## TaN(001)/m-HfO2(001)/TaN(001) stack, Ta atom (bonded to 2 O at 2.07 to 2.11 Å, 4 N at 2.12 to 2.52 Å and 1 Ta at 2.78 Å; bonded to the added O; in the electrode's outer plane) at O on N's site (in the electrode's outer plane) in a stack
LAK ΔSCF on r2SCAN geometries results
remark: atoms' shifts narrowly missed their lab check; one small model of the interface; the stack has a lower, rebuilt form
core-level Ta 4f binding-energy shift (relative to the same atom without the defect): 0.09 eV

## 4H-CSi, tantalum in an interstitial position, 4H polytype, charge -1, atom: Ta with 6 C at 2.21 to 2.38 Å and 6 Si at 2.27 to 2.41 Å, part of the defect
HSE06 ΔSCF on r2SCAN geometries results
remark: such values missed their lab check, which had only other elements; the frozen core may make Ta's shifts 10 to 20% too large
core-level Ta 4f binding-energy shift (relative to Ta on Si's site at charge +1): -5.06 eV

## rutile O2Sn, pair made of a tin vacancy and a tantalum atom occupying a tin lattice site, charge -3, atom: Ta with 6 O at 1.83 to 2.15 Å, part of the defect
HSE06 ΔSCF on r2SCAN geometries results
remark: such values missed their lab check, which had only other elements; the frozen core may make Ta's shifts 10 to 20% too large
core-level Ta 4f binding-energy shift (relative to Ta on Sn's site at charge +1): -2.33 eV

## monoclinic HfO2 (P21/c), interstitial Ta, charge -1, atom: Ta with 6 O at 2.09 to 2.34 Å and 4 Hf at 2.61 to 2.85 Å, part of the defect
HSE06 ΔSCF on r2SCAN geometries results
remark: such values missed their lab check, which had only other elements; the frozen core may make Ta's shifts 10 to 20% too large
core-level Ta 4f binding-energy shift (relative to Ta on Hf's site at charge +1): -6.33 eV

## TaN(001)/a-Al2O3/TaN(001) MIM structure with 4.8 added oxygen atoms per nm², Ta atom (bonded to 1 O at 2.02 Å and 5 N at 2.14 to 2.34 Å; bonded to the added O; 4.3 Å into the electrode from the electrode's outer plane) at interstitial O (3.3 Å into the electrode from the electrode's outer plane) in a stack
LAK ΔSCF on r2SCAN geometries results
remark: atoms' shifts narrowly missed their lab check; one small model of the interface; the stack has a lower, rebuilt form; includes a wider rearrangement of the stack
core-level Ta 4f binding-energy shift (relative to the same atom without the defect): 0.09 eV

## TiN(001)/a-Ta2O5/TiN(001) MIM structure with 5.2 added oxygen atoms per nm², Ta atom (bonded to 6 O at 1.90 to 2.15 Å and 1 N at 2.81 Å; 2.7 Å into the amorphous Ta2O5 from the electrode's outer plane) in a stack
LAK ΔSCF on r2SCAN geometries results
remark: atoms' shifts narrowly missed their lab check; one small model of the interface; the shift's zero is unsure by a few tenths of an eV
core-level Ta 4f binding-energy shift (relative to the mean line 3 to 5.5 Å from the metal in the amorphous Ta2O5): -0.17 eV